monoclinic Zr2TiSnS6Se2 (space group No. 8) was studied in PET-OMAD-S (machine-learned potential) (remark: doubtful: it includes the strain energy of another functional's geometry), where its formation energy referenced to the P3m1 phases of ZrTiS3Se and ZrSnS3Se equals 19.98 meV atom⁻¹.